DFT results

- Sn2Zn2YbBa in P-3m1: DFT-r2SCAN Zn 3d orbital occupancy per atom 10, Zn 3d-band center vs. E_F (occupied states) -7.73 eV, Sn 5s orbital occupancy per atom 1.5, Sn 5s-band center vs. E_F (occupied states) -7.52 eV, Sn 5p orbital occupancy per atom 3.7, Sn 5p-band center vs. E_F (occupied states) -2.25 eV
- Rb2Co(SeO4)2·6H2O in P21/c: r2SCAN+U Se 4p orbital occupancy per atom 1.4, band center ε_4p − E_VBM of occupied Se states -5.77 eV, O 2p orbital occupancy per atom 5.0, band center ε_2p − E_VBM of occupied O states -3.49 eV
- La4GeBiSe2 in P2/m: r2SCAN+rVV10 volume per atom 31 Å³/atom
- SnPtNd in Pnma: DFT-r2SCAN interband ε_2 at 0.5 eV 40, interband ε_2 at 0.75 eV 27, interband ε_2 at 1 eV 25, interband ε_2 at 1.25 eV 24, interband ε_2 at 1.5 eV 18, interband ε_2 at 2 eV 12
- FeTaZr in Amm2: DFT-r2SCAN magnetization M 0.0 μB per atom
- TlNiAu2O6 in C2/c: r2SCAN+U ΔE_hull 61 meV per atom, mass density 10.14 g/cc, formation energy with SOC -0.576 eV atom⁻¹
- YPS in Pnma: DFT-r2SCAN real part of the dielectric constant at a wavelength of 633 nm 14, imaginary part of the dielectric function at 633 nm 4.4
- Bi4O4I3Cl in Amm2: r2SCAN+rVV10 mean Bader charge on bismuth atoms 1.82 e, mean Bader charge on oxygen atoms -1.24 e, mean Bader charge on iodine atoms -0.53 e, mean Bader charge on chlorine atoms -0.71 e
- C18H36B20Cu2 in P-1: r2SCAN+rVV10 Cu 3d orbital occupancy per atom 9.7, band center ε_3d − E_VBM of occupied Cu states -0.95 eV, B 2p orbital occupancy per atom 2.3, band center ε_2p − E_VBM of occupied B states -4.64 eV, C 2p orbital occupancy per atom 3.1, band center ε_2p − E_VBM of occupied C states -5.67 eV
- Pd2USi2 in I4/mmm: DFT-r2SCAN worst-axis ρ_0λ 19.2 ×10⁻¹⁶ Ω m²
- CsK2YbP2O8 in P-3m1: DFT-r2SCAN Cs 5p orbital occupancy per atom 5.9, band center ε_5p − E_VBM of occupied Cs states -6.40 eV, K 3p orbital occupancy per atom 6.0, band center ε_3p − E_VBM of occupied K states -11.93 eV, Yb 5d orbital occupancy per atom 1.3, band center ε_5d − E_VBM of occupied Yb states -3.89 eV
- Sn2Mg3Ca in C2/m: DFT-r2SCAN reflectance at a wavelength of 450 nm 62 %, reflectance at a wavelength of 550 nm 58 %, reflectance at a wavelength of 633 nm 56 %, reflectance at a wavelength of 650 nm 56 %